DFT results

r2SCAN gives a Cl dopant on a P site in zinc-blende GaP a nearest-neighbour distance d_NN of Cl (neighbour: Ga), charge +2 of 2.61 angstrom, a Cl off-site displacement, q = +2 of 0.07 angstrom, a nearest-neighbour distance d_NN of Cl (neighbour: Ga), charge +1 of 2.54 angstrom, a Cl off-site displacement, q = +1 of 0.15 angstrom, a nearest-neighbour distance d_NN of Cl (neighbour: Ga), charge 0 of 2.36 angstrom and a Cl off-site displacement, q = 0 of 0.98 angstrom.
HSE06 gives the Cl interstitial in cubic GaAs a nearest-neighbour distance d_NN of Cl (neighbour: Ga), charge +1 of 2.25 angstrom and a nearest-neighbour distance d_NN of Cl (neighbour: Ga), charge -1 of 2.45 angstrom.